First-principles data

Calculations on the niobium-hydrogen pair (Nb_Hf–H_i) in baddeleyite-type hafnium oxide (net magnetization 1 μB (q = +1), 0 μB (q = 0), metastable geometry for q = +1) with DD-r²SCAN (remark: a lower electronic state was found; one vibration describes it poorly; the host also self-traps holes; such barriers missed their lab check, and real ones can be far lower) yield an E_b,p (classical, CC diagram, q = 0 before capture) of 0.48 eV and a Marcus barrier for valence-band hole capture by the 0 charge state of 0.14 eV.